DFT results

α-quartz SiO2(10-10) with 7.6 vicinal silanols per nm², C atom (bonded to 3 H and Al; C-Al 1.97 Å) of intact adsorbed AlMe3, coverage 0.76 per nm²
functional: r2SCAN+rVV10
smallest bond length d(C–H): 1.09 Å
distance from C to its farthest bonded H neighbor: 1.10 Å
z coordinate relative to the highest non-hydrogen atom of the slab without adsorbate: 2.5 Å